DFT results

intermetallic ZrCu<sub>4</sub>Ag [F-43m], vanadium dissolved at low concentration by r²SCAN (remark: it replaces Ag; with a chemical potential of -0.14 eV for the replaced atom) -> solution enthalpy referenced to the pure solute element 0.18 eV
V<sub>5</sub>Si<sub>3</sub> (pentavanadium trisilicide) [P6<sub>3</sub>/mcm], arsenic dissolved at low concentration by r²SCAN (remark: it replaces Si; with a chemical potential of -0.92 eV for the replaced atom) -> solution enthalpy referenced to the pure solute element -0.76 eV
zirconium iron phosphide (ZrFe<sub>4</sub>P<sub>2</sub>) [P4<sub>2</sub>/mnm], silicon dissolved at low concentration by r²SCAN (remark: it replaces P; with a chemical potential of -1.21 eV for the replaced atom) -> solution enthalpy referenced to the pure solute element -0.44 eV
rock-salt TaC [Fm-3m], dilute Al solute by r²SCAN (remark: it replaces Ta; with a chemical potential of -1.38 eV for the replaced atom) -> solution enthalpy referenced to the pure solute element 0.10 eV
C54 titanium digermanide, indium dissolved at low concentration by r²SCAN (remark: it replaces Ge; with a chemical potential of 0.0 eV for the replaced atom) -> solution enthalpy referenced to the pure solute element 0.77 eV
intermetallic CaPt<sub>2</sub> [P6<sub>3</sub>/mmc], silicon dissolved at low concentration by r²SCAN (remark: it replaces Pt; with a chemical potential of -0.75 eV for the replaced atom) -> solution enthalpy referenced to the pure solute element -1.18 eV
intermetallic Ca<sub>2</sub>Zn<sub>15</sub>Ga<sub>2</sub> [R-3m], molybdenum dissolved at low concentration by r²SCAN (remark: it replaces Ga; with a chemical potential of -0.25 eV for the replaced atom) -> solution enthalpy referenced to the pure solute element 1.08 eV
ZrCuGe2 [P4/nmm], dilute Sb solute by r²SCAN (remark: it replaces Ge; with a chemical potential of -0.12 eV for the replaced atom) -> solution enthalpy referenced to the pure solute element -0.06 eV